Compound, Space group, Case, Theory, Result
WMo2Ge3Si3, Cm, "V substituting for Mo (next to 6 Ge and 4 Si), 1 in 6", HSE, average DOS within approximately ±0.4 eV of the Fermi level 0.171 states/eV per atom
K₃H₂F, "I4/mmm, tetragonal", "neutral K vacancy (next to 4 F and 2 H), 30-atom cell", AM05, net μ_spin per cell 1 μB; largest atomic spin magnetic moment 0.135 μB
strontium iodide SrI₂, "R-3m, rhombohedral", "2D sheet, 1 layer", HSE06+D3, E_vac − E_CBM 2.26 eV
mercury zinc sulfide HgZn₂S₃, "P2₁, monoclinic", "(110)-oriented surface, 11.4 Å film", HISS, ionization potential (IP) 6.90 eV